Simulation summary

Within r2SCAN meta-GGA, Al2Ni2PtZn (P-3m1, #164) (nonmagnetic calculation) is found to have a crystallographic density Dx of 9.46 g/cm^3, a cohesive energy of the solid of 4.59 eV per atom and a density of states at the Fermi level of 0.45 per eV per atom.
B2RuTa2 (P4/mbm, #127) was studied in r2SCAN meta-GGA, where its shear elastic modulus equals 192 GPa and its E-modulus equals 477 GPa.